We ran PET-OMat-S (machine-learned potential) on Fe2CoPt5Ni2 [P4mm] (+0.5% biaxial strain in the (100) plane) and found that its E_strained − E_unstrained is 0.804 meV per atom and its avg. in-plane stress (+ = tension) is 1.862 GPa.
We ran PET-OMat-S (machine-learned potential) on ilmenite-type NaNbO3 (under uniaxial strain of +1% in the [11-20] direction) and found that its E_strained − E_unstrained is 0.550 meV per atom and its stress along the uniaxial loading direction (positive for tension) is 1.336 GPa.
As measured, MgSnO3 (phase not stated) has an optical gap of 3.38 eV (film, direct allowed, spray-deposited from 1:1 Mg:Sn solution, annealed at 500 C, Tauc plot). When cubic perovskite MgSnO3 is calculated with HSE06@PBE, the calculated Eg is 2.36 eV.
When La2TiVO6 [No. 123] is calculated with MACE-MPA-0 (machine-learned potential) (remark: without LO-TO splitting), the highest optical phonon frequency at Γ is 672 cm^-1.